Simulation summary

rhombohedral Be1 Hg1 Mg2 Se4 (R3m), cell parameters taken from BeHgMg2S4 / evGW0@PBEsol / theoretical E_g: 2.14 eV
rhombohedral Ge2 N4 Zr1 (R3m) / HSEsol / theoretical E_g: 2.02 eV
orthorhombic C4 Fe1 O4 (Ibam) / r²SCAN+rVV10+SOC / theoretical E_g: 2.40 eV
monoclinic In1 K1 S1 (P2_1/m), ε_biax = +3% in the (001) plane, all other strains zero / LDA / theoretical E_g: 0.79 eV
monoclinic Cd1 Ge1 O4 Sn1 Zn1 (Pm) / PBE0+SOC (remark: doubtful: the step to a band edge, which was taken from another method's bands, may not hold here) / theoretical E_g: 2.41 eV
tetragonal Ge1 O4 Sn1 (I-4m2), (001) plane strained biaxially by -0.8% / SG4 / theoretical E_g: 1.32 eV
CaMgS2 (P4/mmm), +3.6% biaxial strain in the (001) plane, other dimensions held / HSE06 / theoretical E_g: 2.90 eV
rhombohedral B2 In5 N1 Sb6 (R3m) / LDA / theoretical E_g: 0.00 eV